| crystal | symmetry | system | theory | remark | result |
|---|---|---|---|---|---|
| alpha-TeO2 | P41212 | +1.2% uniaxial strain along [100] | PBEsol | - | ΔE vs. the undeformed cell 0.181 meV per atom; uniaxial stress (+ tensile, − compressive) 0.342 GPa |
| Ga4As2BiP | I-4 | +1.6% biaxial strain in the (110) plane | PET-OMat-S (machine-learned potential) | - | ΔE vs. the undeformed cell 4.885 meV per atom; average of the two in-plane principal stresses (tension taken as positive) 1.858 GPa |
| GeSi2 | I-4m2 | +2.4% uniaxial strain along [001], other dimensions held | PET-OMAD-S (machine-learned potential) | - | ΔE vs. the undeformed cell 4.645 meV per atom; uniaxial stress (+ tensile, − compressive) 2.975 GPa |
| BaCdOSe | P63mc | +1.5% biaxial strain in the (0001) plane, other dimensions held | r2SCAN+D4 | - | ΔE vs. the undeformed cell 4.691 meV per atom; average of the two in-plane principal stresses (tension taken as positive) 1.921 GPa |
| stannite copper cadmium germanium selenide | I-42m | -3.6% biaxial strain in the (001) plane, other dimensions held | r2SCAN+rVV10 | - | ΔE vs. the undeformed cell 30.23 meV per atom; average of the two in-plane principal stresses (tension taken as positive) -6.421 GPa |
| LaHfNbO6 | P-31c | -0.5% biaxial strain in the (0001) plane | PBEsol | - | ΔE vs. the undeformed cell 0.641 meV per atom; average of the two in-plane principal stresses (tension taken as positive) -1.469 GPa |
| quicklime | - | -1% biaxial strain in the (110) plane | PET-OMat-S+D3(BJ) (machine-learned potential) | - | ΔE vs. the undeformed cell 2.054 meV per atom; average of the two in-plane principal stresses (tension taken as positive) -2.415 GPa |
| ordered In0.75Ga0.25Se | R3m | +3% biaxial strain in the (0001) plane | rVV10 | - | ΔE vs. the undeformed cell 11.29 meV per atom; average of the two in-plane principal stresses (tension taken as positive) 1.961 GPa |
| InGaBP3 | P63mc | -2% biaxial strain in the (0001) plane | r2SCAN | - | ΔE vs. the undeformed cell 9.190 meV per atom; average of the two in-plane principal stresses (tension taken as positive) -4.005 GPa |
| ordered SnS0.4Se0.4Te0.2 | R3m | -1.2% biaxial strain in the (10-10) plane | r2SCAN | doubtful: the cell's symmetry or starting geometry may have kept it from a lower structure | ΔE vs. the undeformed cell 7.178 meV per atom; average of the two in-plane principal stresses (tension taken as positive) 0.156 GPa |
| ordered Sr0.75Ca1.25As | C2 | +3.38% shear strain between [010] and [001] | PBEsol | - | ΔE vs. the undeformed cell 2.084 meV per atom; shear stress σs 0.720 GPa |
| ordered Mg0.5Zn0.5Te | P-4m2 | -1.2% uniaxial strain along [001] | PBEsol | - | ΔE vs. the undeformed cell 0.477 meV per atom; uniaxial stress (+ tensile, − compressive) -0.379 GPa |
| TaPd | P4/nmm | +1.6% uniaxial strain along [100], other dimensions held | EAM (force field) | - | ΔE vs. the undeformed cell 2.680 meV per atom; uniaxial stress (+ tensile, − compressive) 3.117 GPa |
| Ga2AlN2P | Imm2 | +1.5% biaxial strain in the (100) plane | WC | - | ΔE vs. the undeformed cell 5.824 meV per atom; average of the two in-plane principal stresses (tension taken as positive) 4.547 GPa |
| ordered Mg0.25Hg0.25Zn0.5S | R3m | -2.4% biaxial strain in the (0001) plane | PET-MAD-S 1.6+D3(BJ) (machine-learned potential) | - | ΔE vs. the undeformed cell 9.150 meV per atom; average of the two in-plane principal stresses (tension taken as positive) -2.898 GPa |
| Rb5AuI4 | I4/mmm | +1% biaxial strain in the (001) plane | optPBE-vdW | - | ΔE vs. the undeformed cell 0.879 meV per atom; average of the two in-plane principal stresses (tension taken as positive) 0.288 GPa |
| ordered Sc0.75Al0.25N | C2/m | +0.75% biaxial strain in the (001) plane | PET-MAD-S 1.6 (machine-learned potential) | - | ΔE vs. the undeformed cell 1.710 meV per atom; average of the two in-plane principal stresses (tension taken as positive) 3.397 GPa |
| tetrataenite (NiFe) | - | +3% uniaxial strain along [100], other dimensions held | MACE-MPA-0 (machine-learned potential) | - | ΔE vs. the undeformed cell 9.140 meV per atom; uniaxial stress (+ tensile, − compressive) 8.147 GPa |
| zinc blende cadmium selenide | F-43m | -3% biaxial strain in the (110) plane, other dimensions held | PET-OMat-S (machine-learned potential) | - | ΔE vs. the undeformed cell 18.14 meV per atom; average of the two in-plane principal stresses (tension taken as positive) -3.447 GPa |
| rutile-type zirconium dioxide | P42/mnm | +1% biaxial strain in the (001) plane | rigid-ion Morse (force field) | - | ΔE vs. the undeformed cell 3.497 meV per atom; average of the two in-plane principal stresses (tension taken as positive) 4.337 GPa |
| NbVFe | Imma | -1.2% biaxial strain in the (010) plane | PET-OMat-S (machine-learned potential) | - | ΔE vs. the undeformed cell 3.330 meV per atom; average of the two in-plane principal stresses (tension taken as positive) -3.238 GPa |
| B3N2P | Imm2 | +1.2% biaxial strain in the (100) plane | BLYP | - | ΔE vs. the undeformed cell 4.722 meV per atom; average of the two in-plane principal stresses (tension taken as positive) 7.562 GPa |
| Bi3S3O2 | I4/mmm | -3% uniaxial strain along [100] | r2SCAN+D3(BJ)-ATM | - | ΔE vs. the undeformed cell 6.067 meV per atom; uniaxial stress (+ tensile, − compressive) -3.134 GPa |
| AlBN2 | Pmc21 | -2.4% biaxial strain in the (100) plane | PET-OMat-S (machine-learned potential) | - | ΔE vs. the undeformed cell 19.15 meV per atom; average of the two in-plane principal stresses (tension taken as positive) -15.96 GPa |